DFT results

- TiZr$_2$TaSe$_8$ in No. 12, neutral Va$_{Se}$ (site 4 of 4), 24 atoms per supercell, pure elements as reference: HSE06+D3(BJ) (remark: doubtful: it includes the strain energy of another functional's geometry) formation energy 4.08 eV
- Ni7Sn in Fm-3m, neutral Ni vacancy (next to 12 Ni), 32-atom cell, Sn-rich: OFR2 (remark: doubtful: it includes the strain energy of another functional's geometry) formation energy 1.74 eV
- Hf$_5$S$_8$Se$_2$ in No. 156, neutral Va$_{Se}$ (site 2 of 2), 45 atoms per supercell, pure elements as reference: r2SCAN+D3(BJ) formation energy 3.89 eV
- Hf$_2$Ti$_2$Al$_3$ in No. 65, neutral Al$_{Ti}$, 28 atoms per supercell, pure elements as reference: r2SCAN+SOC (remark: doubtful: it includes the strain energy of another functional's geometry) formation energy 0.71 eV
- SnSi$_5$Ge$_6$ in No. 3, neutral Sn$_{Ge}$ (next to 4 Si), 24 atoms per supercell, pure elements as reference: PET-OMat-S (machine-learned potential) formation energy 0.41 eV
- La$_2$ScRh$_4$P$_3$ in No. 115, neutral La$_{i}$, 30 atoms per supercell, pure elements as reference: HSE06 hybrid DFT (remark: doubtful: it includes the strain energy of another functional's geometry) formation energy 4.64 eV
- elpasolite Cs$_2$NaYCl$_6$, neutral H$_{i}$, 30 atoms per supercell, pure elements as reference: GGA-PBEsol formation energy 2.36 eV
- Cd$_2$GeSe$_4$ in No. 121, neutral Ge$_{Cd}$, 35 atoms per supercell, pure elements as reference: DFT-LDA formation energy 1.55 eV
- TiIrCo$_2$ in No. 123, neutral Co$_{Ir}$, 32 atoms per supercell, pure elements as reference: r2SCAN meta-GGA (remark: doubtful: the cells may be in different spin or electronic states, so their differences needn't come from the stated change) formation energy -1.07 eV
- In$_6$ReO$_{12}$ in No. 148, neutral H$_{i}$, 38 atoms per supercell, pure elements as reference: HSE06 hybrid DFT (remark: doubtful: it includes the strain energy of another functional's geometry) formation energy -0.52 eV
- Sc2AuGa3 in P3m1, neutral Sc-on-Au antisite, 36-atom cell, from the pure elements: PET-OMAD-S (machine-learned potential) formation energy 2.18 eV
- Ba$_3$Au in No. 63, neutral Va$_{Au}$, supercell of 24 atoms, under gold-rich conditions: r2SCAN+SOC (remark: doubtful: it includes the strain energy of another functional's geometry) formation energy 1.75 eV
- ZrPt$_6$Ag in No. 123, neutral Pt$_{Ag}$, 32 atoms per supercell, pure elements as reference: DFT-LDA (remark: doubtful: it includes the strain energy of another functional's geometry) formation energy 0.09 eV
- Rb$_2$Pt$_3$S$_4$ in No. 69, neutral Va$_{Pt}$ (site 2 of 2), 36 atoms per supercell, pure elements as reference: MACE-MPA-0 (machine-learned potential) (remark: doubtful: it relaxed to a cell whose proportions differ from the given one's by over 8%) formation energy 1.14 eV
- Au$_4$In$_2$Sb in No. 11, neutral Va$_{In}$ (6-fold site), 28 atoms per supercell, pure elements as reference: GGA-PBEsol formation energy 1.08 eV
- HfPd$_9$Bi$_2$ in No. 123, neutral Va$_{Pd}$ (site 4 of 4), 24 atoms per supercell, pure elements as reference: r2SCAN meta-GGA formation energy 1.47 eV
- Cu$_3$NbSe$_3$Te in No. 160, neutral Se$_{Te}$, 32 atoms per supercell, pure elements as reference: optB88-vdW (remark: doubtful: it includes the strain energy of another functional's geometry) formation energy -0.45 eV
- BaOsTeO6 in P312, neutral Ba interstitial, 27-atom cell, from the pure elements: r2SCAN meta-GGA (remark: doubtful) formation energy -1.80 eV
- Sc$_2$ZrNiCu$_2$Al$_3$ in No. 38, neutral Sc$_{Cu}$, 36 atoms per supercell, pure elements as reference: HSE06 hybrid DFT (remark: doubtful: it includes the strain energy of another functional's geometry) formation energy 2.62 eV
- Ru3GaAl2 in Cmmm, neutral Ru vacancy (next to 6 Al and 2 Ga), 24-atom cell, from the pure elements: r2SCAN meta-GGA formation energy 1.50 eV
- SrGa$_6$ in No. 123, neutral H$_{i}$, supercell of 28 atoms, under strontium-rich conditions: DFT-LDA (remark: doubtful: it includes the strain energy of another functional's geometry) formation energy 1.04 eV
- RbCrCl$_3$ in No. 2, neutral Cl$_{i}$, 30 atoms per supercell, pure elements as reference: r2SCAN meta-GGA (remark: not the ground state) formation energy -1.17 eV
- Bi$_2$Se$_3$ in No. 11, neutral Va$_{Bi}$ (site 1 of 2), supercell of 40 atoms, under selenium-rich conditions: PET-OMAD-S (machine-learned potential) formation energy 1.22 eV
- MgZr$_2$Al in No. 123, neutral Va$_{Zr}$, 36 atoms per supercell, pure elements as reference: HSE06 hybrid DFT (remark: doubtful: it includes the strain energy of another functional's geometry) formation energy 2.05 eV